DFT results

[SevenNet-0 (machine-learned potential)] Li2YbErF8 in I-4: B0 = 81 GPa
[r2SCAN] La4GeP2Se in P2/m: mean atomic volume = 28.8 Å³ per atom
[HSE06] Ba4ZrTaRu2O12 in R-3m: computed Eg = 0.00 eV
[SevenNet-l3i5 (machine-learned potential)] GaB5P6 in P3m1, (10-10) in-plane biaxial strain of +1.5%: mean atomic volume = 12.9 Å³ per atom
[WC] Rh5Sn3 in Cmmm, (001) in-plane biaxial strain of -2.4%: density of states within about 0.2 eV of the Fermi energy = 0.611 states/eV per atom
[HSE06+D3] CO2 in Pbcn (remark: doubtful: two programs disagree under rVV10): lattice parameter a = 4.861 Å, cell parameter along the b axis = 6.421 Å
[r²SCAN+rVV10] GeClF3 in Cmc2_1, under 3 GPa pressure: computed Eg = 4.76 eV
[PBEsol] RuPdPt6Ge4 in Pm: density = 15.47 g/cc, mean NN distance = 2.479 Å, lattice parameter a = 5.882 Å, cell parameter along the b axis = 3.970 Å, cell length c = 7.669 Å, lattice angle β of the conventional cell = 90.82 degrees
[LDA (VWN)] Zr4AuCu in I422: density of states within about 0.2 eV of the Fermi energy = 1.371 states/eV per atom
[HSE06] Cs2TaOBr5 in I4mm, under 3 GPa pressure: lattice parameter a = 7.146 Å, cell length c = 10.58 Å, density = 5.298 g/cc, mean NN distance = 2.619 Å, minimum first-shell distance around Ta = 1.735 Å, longest Ta bond length in the first coordination shell = 1.735 Å
[MACE-MPA-0 (machine-learned potential)] CaMgZr2O6 in Pmn21: formation energy from the elements = -3.25 eV atom⁻¹
[HSE06] BeAg2GeO4 in I-4: conduction-band effective mass = 0.35 m₀